Computed values

We ran B3LYP-D4/C-PCM on the first transition state in the aqueous cleavage of the Y-O bond of YF2(H2O)-OY(OH)2(H2O) (a cluster model of Y2O3) by H2O2 (keeping its O-O bond) (3 further explicit waters, etchant at 1 mol/L, a path on which the metal first binds the new group; at this point: Y-O forms) and found that its length of the Y–O bond to the leaving group is 2.261 angstrom, its unsigned wavenumber of the imaginary mode is 99 1/cm, its incipient Y–O bond length is 2.992 angstrom and its angle between the forming bond and the leaving-group bond is 71 °.
We ran rev-vdW-DF2 on an untwisted (0°) bilayer of CdCl2 atop SnSe2 with the stacking sequence AbC AbC (atomic planes listed from the bottom, A/B/C for anions, layers strained to share one in-plane unit cell) (remark: not checked against measurements) and found that its valence-band maximum (VBM) vs. vacuum above the slab is -6.081 eV and its energy of the conduction band bottom with the top-side vacuum level set to zero is -5.368 eV.
When the elementary step CHNH2* → CNH2* + H* at the Co/Si-terminated (110) surface of CoSi2 is calculated with RPBE//rev-vdW-DF2, the reaction barrier measured from the adsorbed reactant is 0.92 eV.
We ran r²SCAN on Sn on Si's site in Ni2Si (Pnma) (remark: not checked against measurements) and found that its Sn impurity formation energy, referenced to bulk Sn and bulk Si is 1.82 eV.
When the recoil ejection of S from the surface of (110)-oriented molybdenum with 3.6 × 10¹⁴ sulfur atoms/cm² added to its bare surface (single trajectory, topmost S bonded to 4 Mo atoms of the slab and given 7.057 eV of kinetic energy along the outward normal, 0.84 nm² supercell, T = 0 K) is calculated with r²SCAN molecular dynamics, the backward pull on the S atom 8.44 fs into the trajectory is 3.88 eV/Å, the backward pull on the S atom 18.48 fs into the trajectory is 4.03 eV/Å, the backward pull on the S atom 31.91 fs into the trajectory is 3.01 eV/Å, the backward pull on the S atom 47.54 fs into the trajectory is 1.20 eV/Å, the backward pull on the S atom 71.92 fs into the trajectory is 0.61 eV/Å and the backward pull on the S atom 101.64 fs into the trajectory is 0.21 eV/Å.
We ran r²SCAN+rVV10 on the band of the antisymmetric Hf-N stretch of N bonded to two C and Hf (mixed with the rock of CH3 bonded to N; symmetric N-C stretch of CH3 bonded to N; one mode per cell) at the reacting site after the step Zn-O-H* + Hf(NMe2)4 → Zn-O-Hf(NMe2)3* + HNMe2 (earlier: ZnMe2 binds at O-H and loses Me as CH4, then H2O replaces the grafted group's Me with OH, releasing CH4) on OH-terminated α-cristobalite SiO2(101) with 4.9 single Si-OH groups per nm² (slab model with a cell area of 1.6 nm²) (remark: such values missed their lab check in r2SCAN+rVV10; the product may have lower forms) and found that its harmonic vibrational wavenumber ν̃ is 542 1/cm and its harmonic wavenumber with deuterium substituted for hydrogen is 484 1/cm.
We ran r²SCAN + T-matrix and Boltzmann transport on a scandium-on-indium substitution in cubic In2O3 (indium site of C2 point symmetry, charge q = +2, scattering from mobile carriers omitted, [defect] = 1 × 10²⁶ m⁻³) (remark: this method missed its lab check on dopants that give free carriers; the defect's scattering is probably a little low) and found that its ⟨τph-def⁻¹⟩ at 0.5 THz is 0.047 ns⁻¹, its ⟨τph-def⁻¹⟩ at 1 THz is 0.70 ns⁻¹, its ⟨τph-def⁻¹⟩ at 1.5 THz is 3.4 ns⁻¹, its ⟨τph-def⁻¹⟩ at 2 THz is 11 ns⁻¹, its ⟨τph-def⁻¹⟩ at 3 THz is 68 ns⁻¹ and its ⟨τph-def⁻¹⟩ at 4 THz is 78 ns⁻¹.
We ran HSE06 ΔSCF on r²SCAN+rVV10 geometries on an S atom (in C2H5S; bonded to C, and to Al of the surface; accepting 2 H bonds from O) of reacted EtSH (split into C2H5S (on Al) and H (on O)) on hydroxyl-terminated alpha-Al2O3(1-102) with 4.1 terminal and 4.1 bridging OH groups per square nanometer (θ = 0.82 nm⁻²) (remark: not checked against measurements; other products may be lower) and found that its S 2p3/2 binding energy shift vs. S bound to H and C in gaseous EtSH is -2.39 eV.
We ran rev-vdW-DF2 on the AlH3Cl* + NiCl* → AlH2Cl* + NiHCl* step on the (100) surface of NiAl with Al termination (remark: this method puts whole depositions too far uphill) and found that its energy of reaction with all species adsorbed separately is -0.18 eV.
We ran BEEF-vdW + harmonic transition-state theory on rescaled rev-vdW-DF2 geometries and vibrations on inward diffusion of F at the W(110) surface (the most weakly bound atom of an adsorbed layer of 10.5 F atoms/nm² (6 per cell), with the others left on the surface, from its most stable site on the surface to that up to 2.15 Å deep) (remark: not checked against measurements; the saddle leads to a state with another adatom moved) and found that its log₁₀ rate constant (s⁻¹) at 200 °C is -43.8, its log₁₀ rate constant (s⁻¹) at 300 °C is -34.0 and its log₁₀ rate constant (s⁻¹) at 400 °C is -27.1.
When Al on Ge's site next to Hf on Ge's site in α-quartz GeO2 (P3121) (charge 0, spin 1/2, about C1 symmetry, nucleus: Hf with 4 O at 1.91 to 2.03 Å, part of the defect, 2.03 Å from the atom with the most spin) is calculated with r²SCAN on HSE06 geometries (remark: HSE06, which gave the structure, may spread the hole too far), the site spin magnetisation (Voronoi-cell integration) is -0.007 electrons.
When the perovskite compound KNbO3 (biaxially strained (110) film (-2%), space group Amm2) is calculated with r²SCAN+rVV10 (remark: not checked against measurements), the strain-induced energy change ΔE from the zero-stress state is 40.7 meV per formula unit and the mean biaxial stress (negative if compressive) is -5.8 GPa.
When a gain peak (mostly the O-H stretch of hydrogen-bonded OH bonded to two Hf; the higher in wavenumber of 2 such) in the infrared difference spectrum (after less before, reacting groups only, field normal to the surface, 20 cm-1 line width) of the step O-H* + MoO2Cl2 → O-MoO2Cl* + HCl on amorphous HfO2 with 6.7 OH per nm² (1.2 nm² cell) is calculated with r²SCAN+rVV10 (remark: such values missed their lab check in r2SCAN+rVV10; one small patch, and a learned potential made the glass; the product may have lower forms), the harmonic vibrational wavenumber ν̃ is 3663 1/cm.
When an added N atom (bonded to 2 Al at 1.84 to 2.32 Å and 3 Zn at 1.90 to 2.15 Å; 0.1 Å into the amorphous InGaZn4O7 from the interface) at an O vacancy with 2 N in place of 2 O beside it (charge 0; 0.7 Å into the amorphous Al2O3 from the interface) in a stack of amorphous Al2O3 on amorphous InGaZn4O7 is calculated with HSE06 ΔSCF (remark: atoms' shifts narrowly missed their lab check; one small model of the interface; includes a wider rearrangement of the stack; atoms move off their sites), the N 1s core level to amorphous InGaZn4O7 VBM energy separation (calibrated to one measured peak) is 394.27 eV.
When near-interfacial O_i defect in an a-SiO2/a-InGaZnO4 stack (1.2 Å into the amorphous InGaZnO4 from interface 1, bonded to 1 In + 1 O at charge +2, bonded to 2 Ga + 1 In at charge -2) is calculated with HISS (remark: one site in one model; shallow levels aren't counted; includes a wider rearrangement of the stack; the defect moves or rebonds away from this site), the equilibrium trap charge state with EF at Ev of a-InGaZnO4 is 2 e and the stable charge state at the CBM of amorphous InGaZnO4 is -2 e.
When Al(CH3CH(CH2)CH3)3F* → Al(CH3CH(CH2)CH3)3* + F* on the Al/Ru-terminated RuAl(110) surface is calculated with r²SCAN+rVV10//rev-vdW-DF2 (remark: the same calculation in rev-vdW-DF2 missed its lab check; the slab's lower magnetic state isn't used), the reaction barrier measured from the adsorbed reactant is 0.39 eV.
When a neutral Ga atom on Si's site in H:Si(110) surface (computational cell spanning 1.25 nm^2) is calculated with r²SCAN+rVV10 (remark: its k-points omit Γ, so the gap may be too wide), the highest occupied level of the slab (with Ga in the top atomic layer, without that site's H, relative to vacuum) is -4.97 eV and the lowest unoccupied level of the slab (with Ga in the top atomic layer, without that site's H, relative to vacuum) is -3.52 eV.
When an As vacancy with added 2 H near the interface of Al2O3 on As-terminated GaAs(001) (0.7 Å into the GaAs from interface 1, the upper As-terminated (001) face of GaAs against Al2O3) is calculated with r²SCAN (remark: one site in one model; this method missed its lab check), the relaxed Ga-H bond length, charge -1 is 1.575 angstrom, the ωe of the Ga-H stretch, charge state -1 is 1809 1/cm, the anharmonic Ga–H stretching frequency, charge state -1 is 1729 1/cm, the harmonic Ga-D stretching-mode wavenumber in the -1 charge state is 1289 1/cm and the anharmonic Ga-D stretch wavenumber at charge state -1 is 1248 1/cm.
We ran r²SCAN+rVV10 on a free-standing HfO2 slab (parent phase: antipolar orthorhombic Pbca, orientation: (001), cation layers: 6) (indexed on a 10.0 × 5.2 × 5.0 Å cell, bare, doped with 1 La for Hf and 1 interstitial H per 52 Å² cell, dopants in the middle layers) (remark: not checked against measurements) and found that its dopant-induced mean bond-vector change of cation layer 1 (counted from each surface and averaged over both faces) is 0.17 angstrom, its dopant-induced mean bond-vector change of cation layer 2 (counted from each surface and averaged over both faces) is 0.15 angstrom and its dopant-induced mean bond-vector change of cation layer 3 (counted from each surface and averaged over both faces) is 0.11 angstrom.
When the decomposition of Al(CH3)3Cl* to Al(CH3)3* + Cl* over aluminum-terminated Al3Ta(110) with preadsorbed carbon (8.6 atoms/nm²) (periodic surface cell of 1.4 square nanometres) is calculated with harmonic transition-state theory on optB88-vdW//rev-vdW-DF2 (remark: the same calculation in rev-vdW-DF2 missed its lab check on clean surfaces' barriers; the surface itself rearranges; the layer rearranges into a lower form than its reference; the layer has a lower arrangement that the search missed; counts from the reactant's rearranged layer; may include a further rebuilding of the surface), the log10 of the forward rate coefficient in s⁻¹ at 200 °C is 9.9, the log10 of the forward rate coefficient in s⁻¹ at 300 °C is 10.6 and the log10 of the forward rate coefficient in s⁻¹ at 400 °C is 11.1.
When interstitial Cl in TiAl (P4/mmm) (under 1 bar of Cl2, if no compound forms) is calculated with r²SCAN+rVV10 on rescaled r²SCAN geometries (remark: not checked against measurements; run without spin, though r2SCAN would give the crystal moments), the log₁₀ solubility of Cl (Cl/host atomic ratio) at 100 °C is -31.3, the log₁₀ solubility of Cl (Cl/host atomic ratio) at 400 °C is -19.6 and the log₁₀ solubility of Cl (Cl/host atomic ratio) at 800 °C is -14.1.
When an O atom (neighbours In at 2.06 Å (which has 5 O), In at 2.11 Å (5 O), In at 2.15 Å (5 O)) in amorphous In-Ga oxide (In:Ga = 2:1) (defect-free, quenched sample 6, 1 eV broadening, energy scale calibrated to ZnO's measured peak) is calculated with r²SCAN with a full core hole (remark: such values missed their lab check; a learned potential made the glass), the onset energy of the oxygen K-edge NEXAFS spectrum at the 0.25 Mb level is 531.15 eV, the O K-edge XAS centroid (528–548 eV) is 538.16 eV, the oxygen K-edge absorption peak energy (1st of 2 peaks) is 532.8 eV and the position of the 2nd of 2 oxygen K-edge absorption peaks is 537.9 eV.
When an O atom (bonded to 1 In and 2 Ga; 2.96 Å from the defect) at an O vacancy holding one H (charge +1; as H on metal; the missing O was bonded to 1 In and 2 Ga; nearest metals Ga at 1.7 Å, In at 2.7 Å, Ga at 2.9 Å, Ga at 3.0 Å and Zn at 3.1 Å) in amorphous In-Ga-Zn oxide (In:Ga:Zn = 1:2:1) is calculated with r²SCAN (remark: not checked against measurements; a learned potential made the glass; without the cell's charged background, about 0.2 eV higher per unit of positive charge; with the core hole its sign may differ), the O 1s BE shift (initial state only) vs. mean O BE of the defect-free film is -0.17 eV and the initial-state contribution to the O 1s binding energy shift, referenced to the same atom with no defect present is -0.01 eV.
We ran HSE on oxygen vacancy near the a-Y2O3/a-SiO2 interface (0.7 Å deep in a-Y2O3 from interface 1, bonded to 1 Si and 3 Y, for EF at the valence band edge of a-Y2O3 and O2 molecules as the reservoir) (remark: one site in one model; a nearby site is lower; a lower state of another sort isn't counted; not checked against measurements) and found that its ΔHf (q = +1) is 3.60 eV.